DFT results

| Crystal | Space group | Case | Functional | Lattice thermal conductivity within one 100 nm grain (a) [W/(m K)] | Lattice thermal conductivity within one 100 nm grain (b) [W/(m K)] | Lattice thermal conductivity within one 100 nm grain (c) [W/(m K)] |
|---|---|---|---|---|---|---|
| monoclinic KGdW | - | at 300 K | DFT-r2SCAN | 1.9 | 0.97 | 2.0 |
| Nd3CuGeS7 | P63 | at 600 K | DFT-r2SCAN | 0.91 | 0.91 | 1.2 |